First-principles data

At the r²SCAN level, the (100) surface of FeCr3O8 in Cmmm shows an E_surf of 0.82 J/m^2.